Calculated properties

La2Pd3Zn4Al (P-4m2, #115), neutral La antisite on the Pd site (8-fold site), 30-atom cell, from the pure elements; HSE06 (remark: doubtful: it includes the strain energy of another functional's geometry); energy of formation: 2.5 eV